[hybrid DFT (HSE06)] Ga2 S2 Te1 (No. 109), Ta-on-Ga substitution, 1/16 substitution: substitutional energy = 1.8 eV
[TPSS] polar orthorhombic ZrO₂, H-on-O substitution (4-fold site), x_H = 6.25%: net spin magnetisation per cell = 0.999 μB, highest spin moment of any atom = 0.175 μB
[DFT-PBEsol] Al1 N1 Y3 (No. 221), Ge-on-Al substitution, 1/7 substitution: substitutional energy = -0.6 eV
[DFT (r2SCAN)] Ba2 Ga6 Pd1 Pt1 (No. 166), Hg-on-Ga substitution, 1/18 substitution: substitutional energy = 0.4 eV
[hybrid DFT (HSE06)] Mg1 Pd5 Zn2 (No. 139), (100) facet, 8.2-Å-thick slab: E_vac − E_F = 4.4 eV
[hybrid DFT (HSE06)] LiScC2O6 (R-3): unit cell dimension a = 4.723 Å, cell length c = 15.45 Å
[HSE12s] Ag6 Ca2 Zn1 (No. 164), (101̄0) facet, 10.1-Å-thick slab (remark: doubtful): D(E) averaged from about 0.2 eV below to about 0.2 eV above E_F = 0.350 states/eV per atom
[DFT-PBEsol] P2 Ru2 Tb1 (No. 139), (100) facet, 4.0-Å-thick slab: magnetization M = 1.2 Bohr magnetons per atom